DFT results

1. CoNi3Si8 in Cmmm: GGA-PBEsol heat of formation -0.51 eV/atom
2. HfTe2 in P-3m1: GGA-PBEsol heat of formation -0.81 eV/atom
3. HfTi3Si4 in Pmmm: GGA-PBEsol heat of formation -0.58 eV/atom
4. Pt3NiGe2Si2 in Pm: GGA-PBE heat of formation -0.53 eV/atom